DFT results

## HfNbTi3C5 (space group I4mm, No. 107), (110) slab, 4.4 Å film
r2SCAN results
mean NN distance: 2.120 Å
film thickness measured between the outermost atomic centers: 2.263 Å
shortest interatomic distance d_min: 2.075 Å

## BiTeS (space group C2/m), (110) surface, 12.3 Å film
PBEsol results
mean NN distance: 2.715 Å
film thickness measured between the outermost atomic centers: 10.73 Å
shortest interatomic distance d_min: 2.549 Å

## Y2ZnGa3 (space group P3m1, No. 156), (11-20) slab, 6.5 Å film
r2SCAN results
mean NN distance: 2.723 Å
film thickness measured between the outermost atomic centers: 4.748 Å
shortest interatomic distance d_min: 2.526 Å

## Ca2GeS4 (space group Fddd, No. 70), (001) slab, 7.5 Å film
HSE06 results
mean NN distance: 2.380 Å
film thickness measured between the outermost atomic centers: 6.154 Å
shortest interatomic distance d_min: 2.206 Å

## Zr2VN2 (space group C2/m), (001) surface, 11.0 Å film
r2SCAN results
mean NN distance: 2.058 Å
film thickness measured between the outermost atomic centers: 9.718 Å
shortest interatomic distance d_min: 1.945 Å

## MgHg2SSe2 (space group Cmc21, No. 36), (010) slab, 3.6 Å film
HSE06 results
mean NN distance: 2.466 Å
film thickness measured between the outermost atomic centers: 1.975 Å
shortest interatomic distance d_min: 2.373 Å

## RuPt8 (space group I4/mmm, No. 139), (110) slab, 17.6 Å film
r2SCAN results
mean NN distance: 2.716 Å
film thickness measured between the outermost atomic centers: 15.59 Å
shortest interatomic distance d_min: 2.666 Å

## Pt2Pd8Sn (space group C2/m), (001) surface, 5.9 Å film
r2SCAN results
mean NN distance: 2.668 Å
film thickness measured between the outermost atomic centers: 5.081 Å
shortest interatomic distance d_min: 2.639 Å

## EuMoO4 (space group I41/a), (001) surface, 5.8 Å film
PBEsol results
mean NN distance: 1.883 Å
film thickness measured between the outermost atomic centers: 4.666 Å
shortest interatomic distance d_min: 1.759 Å

## PtAg3 (space group R-3m, No. 166), (11-20) slab, 7.0 Å film
r2SCAN results
mean NN distance: 2.752 Å
film thickness measured between the outermost atomic centers: 5.739 Å
shortest interatomic distance d_min: 2.564 Å

## Ga2BP3 (space group P3m1), (11-20) surface, 5.4 Å film
HSE06 results
mean NN distance: 2.139 Å
film thickness measured between the outermost atomic centers: 4.342 Å
shortest interatomic distance d_min: 1.914 Å

## Hf4ZrSe10 (space group C2/m), sheet, 1 layer
HSE06+D3 results
mean NN distance: 2.664 Å
out-of-plane distance between the outermost atoms: 3.123 Å
a: 6.494 Å
cell parameter along the b axis: 18.75 Å

## Cu2SiSe4 (space group I-42m, No. 121), (101) slab, 4.7 Å film
r2SCAN results
mean NN distance: 2.271 Å
film thickness measured between the outermost atomic centers: 3.724 Å
shortest interatomic distance d_min: 2.247 Å

## PtSe2Br2 (space group C2/m, No. 12), 2D slab, 1 layer
HSE06+D3 results
mean NN distance: 2.429 Å
out-of-plane distance between the outermost atoms: 4.665 Å
a: 3.780 Å
cell parameter along the b axis: 4.624 Å

## Ba2MoO4 (space group I4/mmm, No. 139), (001) slab, 13.5 Å film
r2SCAN results
mean NN distance: 2.238 Å
film thickness measured between the outermost atomic centers: 10.95 Å
shortest interatomic distance d_min: 1.994 Å

## Cu3Sn (space group P63/mmc, No. 194), (0001) slab, 8.5 Å film
r2SCAN results
mean NN distance: 2.605 Å
film thickness measured between the outermost atomic centers: 6.764 Å
shortest interatomic distance d_min: 2.551 Å

## TiMnGaC (space group P63mc, No. 186), (10-10) slab, 5.1 Å film
PBEsol results
mean NN distance: 2.093 Å
film thickness measured between the outermost atomic centers: 5.799 Å
shortest interatomic distance d_min: 1.882 Å

## SnTe3 (space group P4/nmm), (101) surface, 8.3 Å film
PBEsol results
mean NN distance: 2.904 Å
film thickness measured between the outermost atomic centers: 7.535 Å
shortest interatomic distance d_min: 2.736 Å

## BaGa2Al4 (space group Cmmm), (100) surface, 9.0 Å film
r2SCAN results
mean NN distance: 2.719 Å
film thickness measured between the outermost atomic centers: 7.041 Å
shortest interatomic distance d_min: 2.502 Å

## Pd3Au2Al (space group Cmmm, No. 65), (010) slab, 12.4 Å film
r2SCAN results
mean NN distance: 2.660 Å
film thickness measured between the outermost atomic centers: 10.58 Å
shortest interatomic distance d_min: 2.592 Å

## Y5Ru4Ni (space group P4/mmm, No. 123), (101) slab, 9.9 Å film
r2SCAN results
mean NN distance: 2.754 Å
film thickness measured between the outermost atomic centers: 9.026 Å
shortest interatomic distance d_min: 2.509 Å

## Fe3Co2Ni (space group P4mm, No. 99), (110) slab, 6.9 Å film
PBEsol results
mean NN distance: 2.412 Å
film thickness measured between the outermost atomic centers: 5.321 Å
shortest interatomic distance d_min: 2.346 Å

## Sn2HfSiO6 (space group R3), sheet, 1 layer
r²SCAN+rVV10 results
mean NN distance: 1.897 Å
out-of-plane distance between the outermost atoms: 4.337 Å
a: 5.059 Å

## MnSb2 (manganese diantimonide) (space group Pa-3, No. 205), (001) slab, 12.9 Å film
PBEsol results
mean NN distance: 2.615 Å
film thickness measured between the outermost atomic centers: 10.03 Å
shortest interatomic distance d_min: 2.544 Å